Crystal & Space group & System & Functional & Remark & Result \\
\hline
tetragonal Ti2IrGe2(100) surface & No. 128 & d_slab = 12.8 Å & HSE06 & doubtful: it includes the strain energy of another functional's geometry & surface energy 1.6 J/m2 \\
6H-BaFeO3 & No. 194 & S dopant on an O site (site 2 of 2), on 1 of 18 sublattice sites & vdW-DF & - & density of states within about 0.4 eV of the Fermi level 0.261 states/eV per atom; spin polarisation near the Fermi level -78.76 %; net spin moment of the cell 19.95 μB; largest spin moment on one atom 3.570 μB \\
tetragonal Rh2Ni2AsP & No. 99 & neutral Rh on the As site, 24-atom host supercell, chemical potentials taken from the elemental phases & OFR2 & doubtful: it includes the strain energy of another functional's geometry & formation energy 3.6 eV \\
K2NiF4-type K2CoF4 & I4/mmm & (001) surface, 19.6 Å film & LDA & - & work function 2.8 eV \\
Ni2AuZn & - & (100) film, about 8 Å thick (on the ordered crystal's own axes), with Cu for the outermost Au & PBEsol & - & work function 4.9 eV \\
orthorhombic Au2AgIn2 & No. 59 & neutral In vacancy (10-fold site), 30-atom simulation cell & r²SCAN & - & mean outward shift of the defect site's first shell of neighbours -0.037 Å; largest shift of a host atom 0.245 Å \\
tetragonal NbMn4P2(001) surface & No. 136 & d_slab = 5.4 Å & PBEsol & - & work function 4.6 eV \\
monoclinic BiAs3S6 & No. 11 & Te dopant on a S site (site 1 of 6), on 1 of 24 sublattice sites & vdW-DF-cx & - & calculated widest gap near the Fermi level 0.806 eV; calculated gap between filled and empty levels 0.806 eV \\
rhombohedral ZnSiN2 & No. 160 & neutral Si self-interstitial, 28-atom simulation cell & MGGAC & - & calculated widest gap near the Fermi level 1.861 eV; calculated gap between filled and empty levels 1.861 eV \\
pyrochlore Hg2Sb2O7 & - & neutral Hg on the Sb site, 44-atom host supercell, chemical potentials taken from the elemental phases & LDA & doubtful: it includes the strain energy of another functional's geometry & formation energy 6.5 eV \\
La2Rh4Ga3Al & C222 & - & r²SCAN & - & density of states within about 0.4 eV of the Fermi level 0.519 states/eV per atom \\
triclinic TaNb2Si4Ge2 & No. 1 & - & WC & - & formation energy -0.5 eV/atom \\